{"formula": "(100) monoclinic Ca₂Pd₂Bi surface", "sg": "No. 15", "case": "d_slab = 9.7 Å", "xc": "r2SCAN+SOC", "remark": "doubtful: it includes the strain energy of another functional's geometry", "surface energy [J/m²]": 0.80}
{"formula": "(112̄0) hexagonal Ba₄PdCuZn₂ surface", "sg": "No. 187", "case": "d_slab = 6.7 Å", "xc": "HSE", "calculated band gap [eV]": 0.00}
{"formula": "SrCa4S5", "sg": "C2/m", "case": "(100) surface, 5.8 Å film", "xc": "GGA-PBEsol", "calculated band gap [eV]": 0.87}
{"formula": "monoclinic Cs₂BaZnCdS₄", "sg": "No. 8", "xc": "optB88-vdW", "energy of mixing from Cs2BaZn2S4 and Cs2BaCd2S4 in the C2/m structure [meV/atom]": 7.797}
{"formula": "BaRh2B2", "sg": "I4/mmm", "case": "(101) surface, 11.0 Å film", "xc": "HISS+SOC", "remark": "doubtful: it includes the strain energy of another functional's geometry", "surface energy [J/m²]": 1.54}
{"formula": "orthorhombic RuSn₃Pb₅", "sg": "No. 38", "xc": "HSE", "remark": "doubtful: the cell and its end members may not have kept one structure", "energy of mixing from RuSn8 and RuPb8 in the P-62m structure [meV/atom]": 17.22}
{"formula": "Ir₄Rh₄Ni", "case": "(110) film, ca. 11 Å thick, in the ordered crystal's own setting, outermost Ir sites occupied by Pd", "xc": "HSE", "density of states within about 0.2 eV of the Fermi level [states/eV per atom]": 0.922}
{"formula": "TaRuCoPt", "sg": "Pmmm", "case": "Zn substituting for Co, 1 in 8", "xc": "GGA-PBEsol", "lattice constant a [Å]": 3.746, "lattice constant b [Å]": 3.748, "lattice constant c [Å]": 3.944, "mean distance from the doped site to its 12 nearest neighbours [Å]": 2.733, "change in volume per atom [%]": 0.793}
{"formula": "orthorhombic InAl₃P₃As", "sg": "No. 25", "case": "neutral missing Al atom (site 3 of 3), calculated in a cell of 32 atoms", "xc": "PBEsol+SOC", "remark": "doubtful: the moment doesn't fit the electron count, so bands are partly filled on this k-mesh", "net spin moment of the cell [μB]": 1.363, "largest spin moment on one atom [μB]": 0.197, "largest orbital moment on one atom, in size [μB]": 0.001}
{"formula": "orthorhombic CdSn₂S₃", "sg": "No. 44", "case": "sheet, 1-layer", "xc": "rVV10", "mean distance to the nearest neighbour [Å]": 2.624, "height between the outermost atoms [Å]": 5.314, "lattice constant a [Å]": 4.080, "lattice constant b [Å]": 4.497}
{"formula": "tetragonal CrMnAs", "sg": "No. 129", "case": "Fe substitutional on Mn, 1 out of 8", "xc": "PBEsol+DMFT", "largest lasting moment of a d shell in the paramagnet [μB]": 2.488, "largest instantaneous moment of a d shell [μB]": 2.983}
{"formula": "cubic Fe₁₁Si₅", "sg": "No. 221", "case": "Sn substitutional on Fe (next to 8 Fe), 9.09% Sn doping", "xc": "PBEsol+DMFT", "largest lasting moment of a d shell in the paramagnet [μB]": 2.429, "largest instantaneous moment of a d shell [μB]": 2.669}
{"formula": "cubic HfFe₄Al", "sg": "No. 216", "case": "vanadium substitutional on Hf, 1 out of 4", "xc": "r²SCAN", "remark": "doubtful", "lattice constant a [Å]": 6.815, "mean distance from the doped site to its 16 nearest neighbours [Å]": 2.833, "change in volume per atom [%]": -1.202}
{"formula": "(110) tetragonal RuCuAl₃ surface", "sg": "No. 107", "case": "d_slab = 8.8 Å", "xc": "r²SCAN", "work function [eV]": 4.48}
{"formula": "cubic Ba₂IrZnO₆", "sg": "No. 225", "xc": "AM05+U", "remark": "not the ground state; doubtful: the moment doesn't fit the electron count, so bands are partly filled on this k-mesh", "largest spin moment on one atom [μB]": 1.225}
{"formula": "(010) monoclinic Ga₅P₃As₂ surface", "sg": "No. 8", "case": "d_slab = 3.9 Å", "xc": "HSE", "electron affinity [eV]": 3.44}
{"formula": "LiAg2VS3Se", "sg": "Cm", "xc": "LDA", "remark": "doubtful", "electron effective mass [electron masses]": 2.14}
{"formula": "trigonal Ru₃RhPt₂", "sg": "No. 156", "case": "neutral missing Rh atom, calculated in a cell of 54 atoms", "xc": "r²SCAN", "mean outward shift of the defect site's first shell of neighbours [Å]": -0.042, "largest shift of a host atom [Å]": 0.070}
{"formula": "cubic Fe₃Ge", "sg": "No. 221", "case": "Ga substitutional on Fe, 1 out of 24", "xc": "r²SCAN", "density of states within about 0.4 eV of the Fermi level [states/eV per atom]": 0.487, "spin polarisation near the Fermi level [%]": -17.25, "net spin moment of the cell [μB]": 61.73, "largest spin moment on one atom [μB]": 2.818}
{"formula": "tetragonal KInTe₂", "sg": "No. 140", "case": "neutral Te self-interstitial, calculated in a cell of 32 atoms", "xc": "HSE", "calculated widest gap near the Fermi level [eV]": 1.704, "calculated gap between filled and empty levels [eV]": 1.704}
{"formula": "(010) monoclinic Mg₂C₃ surface", "sg": "No. 12", "case": "d_slab = 9.3 Å", "xc": "r2SCAN+rVV10", "ionization energy [eV]": 4.35}
{"formula": "trigonal LiAgMn₂TiSe₆", "sg": "No. 149", "xc": "WC", "magnetic moment [μB per atom]": 0.71}
{"formula": "rhombohedral Sr₃Lu₄O₉", "sg": "No. 146", "case": "Y substitutional on Lu (site 3 of 4), 1 out of 8", "xc": "r2SCAN+rVV10", "substitution energy [eV]": -0.04}
{"formula": "hexagonal LiSrP", "sg": "No. 194", "case": "neutral missing Sr atom, calculated in a cell of 24 atoms", "xc": "SOGGA", "calculated widest gap near the Fermi level [eV]": 0.991, "calculated gap between filled and empty levels [eV]": 0.000}
{"formula": "orthorhombic RuBi₂", "sg": "No. 58", "xc": "GGA-PBEsol", "volume [Å³ per atom]": 23.5}
{"formula": "orthorhombic CaPtAuAl₂", "sg": "No. 42", "xc": "HSE12s+SOC", "density of states within about 0.4 eV of the Fermi level [states/eV per atom]": 0.407}
{"formula": "orthorhombic MnNiFe₆Co₆", "sg": "No. 38", "xc": "MACE-MPA-0 (machine-learned potential)", "bulk modulus [GPa]": 184}
{"formula": "monoclinic MgZnC₂N₄", "sg": "No. 10", "xc": "PET-OMat-S (machine-learned potential)", "energy of mixing from MgCN2 and ZnCN2 in the R-3m structure [meV/atom]": 0.142}
{"formula": "ThTlTe2Br", "sg": "P21/m", "case": "(100) surface, 9.1 Å film", "xc": "HSE", "surface energy [J/m²]": 0.05}
{"formula": "monoclinic GaAl₂AsSb₂", "sg": "No. 8", "xc": "GGA-PBEsol", "hole mass (harmonic mean over directions) [m_e]": 0.143, "shear modulus (Hill average) [GPa]": 32.59, "Young's modulus (Hill average) [GPa]": 82.47, "Poisson's ratio (Hill average)": 0.265, "Vickers hardness (empirical estimate) [GPa]": 4.922}
{"formula": "tetragonal CoGa₄Al", "sg": "No. 140", "case": "Sn substitutional on Al, 1 out of 4", "xc": "HSE", "substitution energy [eV]": 0.94}
{"formula": "tetragonal Ta₂Co₂AlSb", "sg": "No. 122", "xc": "HSEsol+SOC", "calculated band gap [eV]": 1.30}